| compound | system | theory | remark | total EI cross section (8 eV) [Å²] | total EI cross section (10 eV) [Å²] | total EI cross section (12 eV) [Å²] | total EI cross section (15 eV) [Å²] | total EI cross section (20 eV) [Å²] | total EI cross section (30 eV) [Å²] |
|---|---|---|---|---|---|---|---|---|---|
| gaseous Ni(OH)(Me-amd) | name: (N,N'-dimethylacetamidinato)(hydroxo)nickel | binary-encounter-Bethe (BEB) theory on Hartree-Fock orbitals with an ωB97M-V threshold | not checked against measurements; Hartree-Fock's electronic state may differ from DFT's | 0.0429 | 0.429 | 0.864 | 2.19 | 5.48 | 10.9 |
| gaseous InH(NMe2) | name: (dimethylamido)hydridoindium | binary-encounter-Bethe (BEB) theory on Hartree-Fock orbitals with an ωB97M-V threshold | not checked against measurements | 0.0709 | 0.592 | 1.28 | 2.54 | 5.12 | 8.72 |
| gaseous ZrCl(OH) | name: chloro(hydroxo)zirconium | binary-encounter-Bethe (BEB) theory on Hartree-Fock orbitals with an ωB97M-V threshold | not checked against measurements; its ionization threshold is unsure; Hartree-Fock's electronic state may differ from DFT's; a ground state's spin is unsure | 0.273 | 0.807 | 1.33 | 2.74 | 5.01 | 7.71 |
| gaseous Ru(MeCp)H | name: hydrido(methylcyclopentadienyl)ruthenium | binary-encounter-Bethe (BEB) theory on Hartree-Fock orbitals with an ωB97M-V threshold | not checked against measurements; Hartree-Fock's electronic state may differ from DFT's | 0.199 | 0.770 | 2.05 | 4.15 | 8.18 | 14.0 |
| gaseous Hf(MeCp)(NMe2) | name: (dimethylamido)(methylcyclopentadienyl)hafnium | binary-encounter-Bethe (BEB) theory on Hartree-Fock orbitals with an ωB97M-V threshold | not checked against measurements; Hartree-Fock's electronic state may differ from DFT's; a ground state's spin is unsure; spin-contaminated | 1.09 | 2.58 | 4.36 | 7.01 | 12.4 | 20.1 |
| gaseous CoH(CO)3 | name: tricarbonylhydridocobalt | binary-encounter-Bethe (BEB) theory on Hartree-Fock orbitals with an ωB97M-V threshold | not checked against measurements; its ionization threshold is unsure; Hartree-Fock's electronic state may differ from DFT's | 0.0781 | 0.404 | 0.733 | 1.39 | 2.77 | 6.11 |
| gaseous SnMe2(SiH3) | name: dimethyl(silyl)tin | binary-encounter-Bethe (BEB) theory on Hartree-Fock orbitals with an ωB97M-V threshold | not checked against measurements | 0.189 | 0.679 | 1.59 | 3.29 | 6.99 | 11.7 |
| gaseous AlCl(NEtMe) | name: chloro(ethylmethylamido)aluminium | binary-encounter-Bethe (BEB) theory on Hartree-Fock orbitals with an ωB97M-V threshold | not checked against measurements | 0.0495 | 0.466 | 1.06 | 2.65 | 6.31 | 11.5 |